First-principles data

We ran r2SCAN+rVV10 on Sr4SbAsO in I4mm (at 300 K) and found that its intragranular κ_lat along the a axis (grain size 100 nm) is 1.8 W/(m·K), its κL along b in a single 100 nm grain is 1.8 W/(m·K) and its lattice contribution to the thermal conductivity along c within one grain of size 100 nm is 0.99 W/(m·K).
When CaLaAl₃O₇ in Cmm2, #35 (evaluated at temperature T = 300 K) is calculated with r2SCAN, the intragranular κ_lat along the a axis (grain size 100 nm) is 1.9 W/(m·K), the κL along b in a single 100 nm grain is 2.2 W/(m·K) and the lattice contribution to the thermal conductivity along c within one grain of size 100 nm is 1.6 W/(m·K).
We ran r2SCAN+U on Ni₂O(SO₄) in C2/m, #12 (evaluated at temperature T = 300 K) and found that its intragranular κ_lat along the a axis (grain size 100 nm) is 1.4 W/(m·K), its κL along b in a single 100 nm grain is 2.0 W/(m·K) and its lattice contribution to the thermal conductivity along c within one grain of size 100 nm is 0.97 W/(m·K).
We ran r2SCAN+rVV10 on MnGaAlSe4 in I-4 (at 300 K) and found that its intragranular κ_lat along the a axis (grain size 100 nm) is 3.2 W/(m·K), its κL along b in a single 100 nm grain is 3.2 W/(m·K) and its lattice contribution to the thermal conductivity along c within one grain of size 100 nm is 4.2 W/(m·K).
When SrCaGe in Pnma, #62 (evaluated at temperature T = 300 K) is calculated with r2SCAN, the intragranular κ_lat along the a axis (grain size 100 nm) is 1.3 W/(m·K), the κL along b in a single 100 nm grain is 1.5 W/(m·K) and the lattice contribution to the thermal conductivity along c within one grain of size 100 nm is 1.5 W/(m·K).
When OsSbS in P2₁/c, #14 (evaluated at temperature T = 300 K) is calculated with r2SCAN, the intragranular κ_lat along the a axis (grain size 100 nm) is 12 W/(m·K), the κL along b in a single 100 nm grain is 11 W/(m·K) and the lattice contribution to the thermal conductivity along c within one grain of size 100 nm is 13 W/(m·K).
We ran r2SCAN on MgZn2TeO6 in C2/c (at 300 K) and found that its intragranular κ_lat along the a axis (grain size 100 nm) is 3.0 W/(m·K), its κL along b in a single 100 nm grain is 2.9 W/(m·K) and its lattice contribution to the thermal conductivity along c within one grain of size 100 nm is 2.3 W/(m·K).
We ran r2SCAN on Mg₃PtO₂(BO₃)₂ in C2/m, #12 (evaluated at temperature T = 300 K) and found that its intragranular κ_lat along the a axis (grain size 100 nm) is 4.6 W/(m·K), its κL along b in a single 100 nm grain is 26 W/(m·K) and its lattice contribution to the thermal conductivity along c within one grain of size 100 nm is 12 W/(m·K).
We ran r2SCAN+rVV10 on WMoSeS3 in P3m1 (at 300 K) and found that its intragranular κ_lat along the a axis (grain size 100 nm) is 36 W/(m·K), its κL along b in a single 100 nm grain is 36 W/(m·K) and its lattice contribution to the thermal conductivity along c within one grain of size 100 nm is 0.40 W/(m·K).
When In2GeS4 in Pnma (at 600 K) is calculated with r2SCAN, the intragranular κ_lat along the a axis (grain size 100 nm) is 0.50 W/(m·K), the κL along b in a single 100 nm grain is 1.7 W/(m·K) and the lattice contribution to the thermal conductivity along c within one grain of size 100 nm is 0.77 W/(m·K).
When NaSr₃BiO₆ in R3̄c, #167 (evaluated at temperature T = 300 K) is calculated with r2SCAN, the intragranular κ_lat along the a axis (grain size 100 nm) is 2.5 W/(m·K), the κL along b in a single 100 nm grain is 2.5 W/(m·K) and the lattice contribution to the thermal conductivity along c within one grain of size 100 nm is 2.9 W/(m·K).
We ran r2SCAN on CuRhAsO₆ in P3̄1c, #163 (evaluated at temperature T = 600 K) and found that its intragranular κ_lat along the a axis (grain size 100 nm) is 4.0 W/(m·K), its κL along b in a single 100 nm grain is 4.0 W/(m·K) and its lattice contribution to the thermal conductivity along c within one grain of size 100 nm is 2.5 W/(m·K).
When Mg₂Al₃TiS₈ in R3̄m, #166 (evaluated at temperature T = 600 K) is calculated with r2SCAN, the intragranular κ_lat along the a axis (grain size 100 nm) is 2.9 W/(m·K), the κL along b in a single 100 nm grain is 2.9 W/(m·K) and the lattice contribution to the thermal conductivity along c within one grain of size 100 nm is 2.8 W/(m·K).
When CuMnCrS4 in Imma (at 600 K) is calculated with r2SCAN (remark: metallic, and in good metals electrons carry most of the heat; the lattice part leaves out scattering by electrons, so may be too high), the intragranular κ_lat along the a axis (grain size 100 nm) is 3.7 W/(m·K), the κL along b in a single 100 nm grain is 3.9 W/(m·K) and the lattice contribution to the thermal conductivity along c within one grain of size 100 nm is 3.8 W/(m·K).
We ran r2SCAN on Ca3Al2As4 in C2/c (at 300 K) and found that its intragranular κ_lat along the a axis (grain size 100 nm) is 1.5 W/(m·K), its κL along b in a single 100 nm grain is 1.8 W/(m·K) and its lattice contribution to the thermal conductivity along c within one grain of size 100 nm is 1.5 W/(m·K).
When Ga₂VMoO₆ in C2/c, #15 (evaluated at temperature T = 300 K) is calculated with r2SCAN+U, the intragranular κ_lat along the a axis (grain size 100 nm) is 7.9 W/(m·K), the κL along b in a single 100 nm grain is 6.1 W/(m·K) and the lattice contribution to the thermal conductivity along c within one grain of size 100 nm is 7.8 W/(m·K).
When AlPTe₄ in P4̄2c, #112 (evaluated at temperature T = 300 K) is calculated with r2SCAN+rVV10, the intragranular κ_lat along the a axis (grain size 100 nm) is 0.75 W/(m·K), the κL along b in a single 100 nm grain is 0.75 W/(m·K) and the lattice contribution to the thermal conductivity along c within one grain of size 100 nm is 0.49 W/(m·K).
We ran r2SCAN+rVV10 on SrCaMgSbAs in Cmc2₁, #36 (evaluated at temperature T = 600 K) and found that its intragranular κ_lat along the a axis (grain size 100 nm) is 1.1 W/(m·K), its κL along b in a single 100 nm grain is 0.76 W/(m·K) and its lattice contribution to the thermal conductivity along c within one grain of size 100 nm is 0.92 W/(m·K).
When Zn₂(SeO₃)F₂ in Pnma, #62 (evaluated at temperature T = 600 K) is calculated with r2SCAN, the intragranular κ_lat along the a axis (grain size 100 nm) is 1.5 W/(m·K), the κL along b in a single 100 nm grain is 2.3 W/(m·K) and the lattice contribution to the thermal conductivity along c within one grain of size 100 nm is 1.4 W/(m·K).
We ran r2SCAN+rVV10 on CuIn2PSe2 in I-4m2 (at 600 K) and found that its intragranular κ_lat along the a axis (grain size 100 nm) is 2.3 W/(m·K), its κL along b in a single 100 nm grain is 2.3 W/(m·K) and its lattice contribution to the thermal conductivity along c within one grain of size 100 nm is 1.5 W/(m·K).
When α-Zn₃(PO₄)₂ (evaluated at temperature T = 300 K) is calculated with r2SCAN, the intragranular κ_lat along the a axis (grain size 100 nm) is 2.0 W/(m·K), the κL along b in a single 100 nm grain is 2.1 W/(m·K) and the lattice contribution to the thermal conductivity along c within one grain of size 100 nm is 1.3 W/(m·K).
When delafossite CuRhO₂ (evaluated at temperature T = 300 K) is calculated with r2SCAN, the intragranular κ_lat along the a axis (grain size 100 nm) is 35 W/(m·K), the κL along b in a single 100 nm grain is 35 W/(m·K) and the lattice contribution to the thermal conductivity along c within one grain of size 100 nm is 33 W/(m·K).
We ran r2SCAN on Cu3PtO6 in R3 (at 600 K) and found that its intragranular κ_lat along the a axis (grain size 100 nm) is 3.5 W/(m·K), its κL along b in a single 100 nm grain is 3.5 W/(m·K) and its lattice contribution to the thermal conductivity along c within one grain of size 100 nm is 3.4 W/(m·K).
We ran r2SCAN+rVV10 on In₂AlSb₃ in I4̄m2, #119 (evaluated at temperature T = 300 K) and found that its intragranular κ_lat along the a axis (grain size 100 nm) is 5.3 W/(m·K), its κL along b in a single 100 nm grain is 5.3 W/(m·K) and its lattice contribution to the thermal conductivity along c within one grain of size 100 nm is 2.7 W/(m·K).